PBEsol on HSE06 geometries gives a pair made of a P substitutional on Si and an Y substitutional on Zr in zircon-type ZrSiO4 (charge +1, spin 1/2, about Cs symmetry, nucleus: O with 1 Si at 1.59 Å, 1 Zr at 2.14 Å and 1 Y at 2.35 Å, 2.52 Å from the atom with the most spin) an isotropic part of the ¹⁷O hyperfine tensor of -0.61 MHz, a ¹⁷O anisotropic HFCC A_aniso (A∥ = A_iso + 2A_aniso) of -6.47 MHz, a quadrupolar coupling constant χ of oxygen-17 of -2.46 MHz and a Voronoi atomic spin population ρ of 0.041 electrons. DD-PBE0 on HSE06 geometries predicts that a pair made of a Hf substitutional on Zr and a Nb substitutional on Zr in monoclinic ZrO2 (charge -1, spin 1, about C1 symmetry, nucleus: O with 3 Zr at 2.15 to 2.23 Å and 1 Nb at 2.28 Å, 2.28 Å from the atom with the most spin) has an isotropic part of the ¹⁷O hyperfine tensor of 0.61 MHz, a ¹⁷O anisotropic HFCC A_aniso (A∥ = A_iso + 2A_aniso) of 1.47 MHz, a quadrupolar coupling constant χ of oxygen-17 of 0.43 MHz and a Voronoi atomic spin population ρ of 0.046 electrons.